Calculated properties

Q: What does r2SCAN molecular dynamics give for a knocked-on oxygen atom in SiO2 (α-quartz structure, bonded to 2 Si, 180-atom cell at 0 K, kicked along [-0.02 0.02 0.01 -1], 43° from pointing at a bonded neighbour, on a line that passes 1.1 Å from the Si atom 1.2 Å ahead)?
A: The max. PKA displacement (E_PKA = 11.9 eV) is 1.75 Å, the max. PKA displacement (E_PKA = 14.3 eV) is 2.00 Å, the max. PKA displacement (E_PKA = 17.2 eV) is 2.39 Å, the max. PKA displacement (E_PKA = 20.6 eV) is 3.17 Å, the max. PKA displacement (E_PKA = 22.6 eV) is 4.10 Å and the max. PKA displacement (E_PKA = 24.8 eV) is 5.02 Å.

Task: estimate the GGA-PBEsol result for pseudomorphic V on Ta(100) (remark: the same calculation in r2SCAN+rVV10 missed its lab check on wetting).
Answer: film growth energy per atom for ML 1 with unstrained bulk metal as the reference (negative sign = wetting) 0.03 eV, incremental formation energy per atom of layer 2 vs. unstrained bulk metal 0.20 eV, incremental formation energy per atom of layer 3 vs. unstrained bulk metal 0.16 eV, difference in surface energy between the 1 ML-covered and clean substrate, film atoms referenced to the bulk metal 0.05 J/m^2 and E_buried − E_overlayer per film atom, for the first monolayer under the top substrate layer 0.02 eV